zirconium indium carbide (Zr3InC) (space group Pm-3m, #221)
functional: HSE06
cell volume per atom: 18.8 Å³/atom

Sr-Pd-Cu compound Sr2PdCu (space group R3m, #160)
functional: vdW-DF-cx
cell volume per atom: 31.1 Å³/atom